Computed values

Formula & System & Method & Remark & Result \\
\hline
interstitial H atom near the interface of a GeO2 layer on Ge(001) & 3.7 Å from interface 1 in a-GeO2, bonded to 1 O for q = +1 and to 1 O for q = -1 & HSE06 & one site in one model; the H stays a proton, with its electrons on the stack's own atoms; this method missed its lab check & effective electron correlation energy, U_eff, of the defect in charge state 0 0.11 eV \\
interstitial O2 molecule in InGaZnO4 (amorphous, 3 K/ps cooling) & cavity-adjacent position occupied in the 0 charge state by spin-triplet O2, both O atoms uncoordinated by metal & r2SCAN & a learned potential made the glass; not checked against measurements, and a related check on crystals missed; one site in one model & effective electron correlation energy (U) 0.34 eV \\
an interstitial O2 molecule in amorphous In2O3 & at a site beside a void where it rests at charge 0 as a triplet O2 molecule, with O bonded to no metal, and O bonded to In at 2.54 Å & DD-PBE0 & a learned potential made the glass; not checked against measurements, and a related check on crystals missed; one site in one model & effective electron correlation energy (U) 0.51 eV \\
self-trapped holes (a peroxide at charge +2) in amorphous Ga-Zn oxide (Ga:Zn = 1:5) & on atoms within a few Å of an O site at the top of the valence band, originally bonded to Zn at 1.89 Å, Zn at 1.90 Å, Zn at 1.92 Å & DD-PBE0 & a learned potential made the glass; not checked against measurements, and a related check on crystals missed; a single hole may be bound too weakly; one site in one model & effective electron correlation energy (U) -0.23 eV \\
N-vacancy defect near the interface between Si4O5N2 and Si(001) & 4.1 Å from interface 1 in a-Si4O5N2, coordinated by 3 Si & r2SCAN & one site in one model; the defect moves or rebonds away from this site; includes a wider rearrangement of the stack; the same calculation in HSE06 missed its lab check & effective electron correlation energy, U_eff, of the defect in charge state 0 0.02 eV \\
interstitial H near the strained-Si0.5Ge0.5/Si(001) interface (pseudomorphic) & 4.2 Å into the Si0.5Ge0.5 from interface 1, 2 Si neighbours at charge +1, 1 Si at charge -1 & HISS & one site in one model; the same calculation in HSE06 missed its lab check & effective electron correlation energy, U_eff, of the defect in charge state 0 -0.38 eV \\
self-localized holes in the peroxide configuration (q = +2) in an amorphous In-Ga-O network with 1 In to every 1 Ga & on atoms within a few Å of an O site at the top of the valence band, originally bonded to In at 2.00 Å, In at 2.04 Å & HSE06 (relaxed in HSE06) & a learned potential made the glass; not checked against measurements, and a related check on crystals missed; one site in one model; includes a lasting rearrangement of the glass & effective electron correlation energy (U) -0.52 eV \\
an N vacancy near the interface of Si3N4 on the polar faces of Al0.25Ga0.75N & 0.8 Å into the Al0.25Ga0.75N from interface 2, the N face, (000-1), of Al0.25Ga0.75N against Si3N4, at a site bonded to 3 Ga + 1 Si & TASK & one site in one model; the same calculation in HSE06 missed its lab check & effective electron correlation energy, U_eff, of the defect in charge state +2 -0.66 eV; effective electron correlation energy, U_eff, of the defect in charge state +1 2.59 eV; effective electron correlation energy, U_eff, of the defect in charge state 0 0.15 eV; effective electron correlation energy, U_eff, of the defect in charge state -1 1.26 eV \\
a-InGaZnO (In:Ga:Zn = 4:1:1) with one O atom replaced by N & at an O site with original In–O bond lengths of 2.04, 2.09 and 2.12 Å & HSE06 & a learned potential made the glass; not checked against measurements, and a related check on crystals missed; a single hole may be bound too weakly; one site in one model & effective electron correlation energy (U) 0.47 eV \\
O vacancy in the near-interface region of SiO2 on polar-face 4H-SiC & 3.8 Å deep in a-SiO2 on C-face 4H-SiC (000-1), interface 2, 2 Si neighbours & TASK & one site in one model; the same calculation in HSE06 missed its lab check & effective electron correlation energy, U_eff, of the defect in charge state +1 -1.47 eV \\
peroxide defect formed by hole self-trapping (charge state +2) in amorphous In-Ga-Zn-O (In:Ga:Zn = 3:1:1) & on atoms within a few Å of an O site at the top of the valence band, originally bonded to Zn at 1.98 Å, Ga at 2.01 Å, In at 2.14 Å, In at 2.27 Å & HSE06 & a learned potential made the glass; not checked against measurements, and a related check on crystals missed; a single hole may be bound too weakly; one site in one model & effective electron correlation energy (U) -0.88 eV \\
interstitial H near the interface of amorphous ZrO2 on amorphous Al2O3 & 2.2 Å into the amorphous Al2O3 from interface 1, bonded to 1 O at charge +1, bonded to 1 Al at charge -1 & r2SCAN & one site in one model; the H stays a proton, with its electrons on the stack's own atoms; the same calculation in HSE06 missed its lab check & effective electron correlation energy, U_eff, of the defect in charge state 0 -1.23 eV \\